Computed values

* CaAu11Ga (C2/m): DFT-r2SCAN ΔHf -0.2 eV per atom